Compound & Space group & Theory & Theoretical VBM–CBM gap [eV] \\
\hline
KLaHfTiO$_6$ & F-43m & PBE+U & 2.64 \\